{"compound": "Ir3Sn4", "space_group": "R-3m", "system": "(10-11) surface, 10.7 Å film", "method": "DFT (PBEsol)", "E_vac − E_F [eV]": 4.39}